DFT results

- Co₄Fe₅Pt in P4/mmm, tetragonal: WC total magnetic moment per atom 2.1 μ_B/atom
- AlGa in P4/mmm, tetragonal, external pressure of 4 GPa: PBEsol (remark: doubtful) average DOS within approximately ±0.2 eV of the Fermi level 0.373 states/eV per atom
- Ge₄PbSi₃ in P3m1, trigonal, (0001) in-plane biaxial strain of -4.5%: PBEsol average DOS within approximately ±0.4 eV of the Fermi level 0.250 states/eV per atom, mean in-plane stress (negative in compression) -6.483 GPa
- O₃Tl₄, atomically thin sheet, in-plane εxx = εyy = +2%: PBEsol calculated minimum direct band gap 1.208 eV
- O₄TiZr in P2₁, monoclinic, -1.5% [010] uniaxial strain: LDA (remark: doubtful) hole conductivity effective mass (directional harmonic mean) 1.593 m0
- Si2GeSn in Pmm2, +1.5% shear strain between [100] and [001]: PBE0 calculated Eg 1.2 eV
- Ge₃S₂Te in P3̄m1, trigonal: LDA mean atomic volume 21 Å³/atom
- SrTiO3 in Pm-3m, on the lattice of SrHfO3: HSE06 calculated Eg 2.8 eV; vs measured: unstrained SrTiO3 (perovskite, Pm-3m): band gap = 3.1 eV (indirect)
- HfMoN₄Ti₂ in P3m1, trigonal, external pressure of 4.5 GPa: PBE a 2.957 Å, cell length c 10.68 Å, calculated density 8.749 g/cm^3, mean nearest-neighbour (NN) spacing 2.140 Å, minimum distance from N to its nearest neighbors 2.104 Å, longest N bond length in the first coordination shell 2.283 Å
- GeO₇SiY₂ in Cm, monoclinic: SevenNet-0 (machine-learned potential) mean atomic volume 14 Å³/atom
- AlO₆ScY₂ in R3, rhombohedral: MACE-MPA-0 (machine-learned potential) (remark: without LO-TO splitting) highest optical phonon frequency at Γ 621 cm^-1
- Al₂Fe in I4/mmm, tetragonal, cell parameters taken from RuAl₂: MACE-MPA-0 (machine-learned potential) lowest zone-center optical phonon frequency (negative if imaginary) 166.4 cm^-1
- Ni in P6₃/mmc, hexagonal, spin-restricted: PBE density of states at the Fermi level 3.771 states/eV per atom, average Fermi velocity 1.259 10⁵ m/s
- rutile O₂Sn: LDA ΔHf -2.1 eV atom⁻¹; vs measured: formation enthalpy = -577.6 kJ/mol, or -1.995 eV/atom (tetragonal, 298.15 K)
- BiLa₄Sb in Cmmm, orthorhombic: PBE calculated Eg 0.0 eV
- Ti in P6/mmm, +1% uniaxial strain along [11-20]: GFN1-xTB (tight binding) (remark: without LO-TO splitting) highest optical phonon frequency at Γ 279 cm^-1